- S2I2O11 (iodyl disulfate) in P21/c, H in an interstitial position: r2SCAN+rVV10 with HSE06 band edges (remark: further charges may be stable) zero phonon line (hole capture at charge -1) 3.09 eV, relaxation energy (hole capture at charge -1) 1.06 eV, emission peak if radiative (hole capture at charge -1) 2.03 eV, emission width at 300 K (hole capture at charge -1) 0.64 eV
- In2O2.938Se0.062 in Ia-3, randomly mixed alloy: r2SCAN meta-GGA mixing energy 27.9 meV/atom, interaction parameter 2.278 eV per shared site, density 7.02 g/cm³, volume above Vegard's law 0.0 %
- Ag2Ti4O9 in C2/m, F on O's site, site 4i at 0.48 0 0.14: r2SCAN with HSE06 band edges (remark: further charges may be stable) unpaired electrons (charge +1) 0.00, unpaired electrons (charge 0) 1
- HgPdBr4 in P21/c: r2SCAN+rVV10 exfoliation energy 13.0 meV/Å², exfoliation energy 60 meV/atom, layer ionisation energy 6.42 eV
- arsenopyrite (iron sulfarsenide), (001) facet, As-terminated, with S beneath: r2SCAN meta-GGA work function 5.01 eV
- InAsS3 in Pnma, Ge incorporated on the As sublattice: r2SCAN+rVV10 with HSE06 band edges (remark: further charges may be stable) zero phonon line (electron capture at charge 0) 0.96 eV, relaxation energy (electron capture at charge 0) 0.54 eV, mean phonon energy (electron capture at charge 0) 27 meV, lower bound on the Huang Rhys factor (electron capture at charge 0) 20.3, classical barrier to nonradiative capture (electron capture at charge 0) 0.08 eV, emission peak if radiative (electron capture at charge 0) 0.41 eV
- Mn2VGa(110) slab in Fm-3m, Mn2VGa-terminated, with Mn2VGa beneath: r2SCAN meta-GGA tensile surface stress averaged over directions 0.6 N/m
- Ti2Ru3As2 in R3m, C incorporated on the As sublattice, Wyckoff site 3a, (x, y, z) = (0, 0, 0.25), atomic chemical potentials minimizing the defect formation energy: r2SCAN with HSE06 band edges formation energy with Fermi level in mid gap 3.33 eV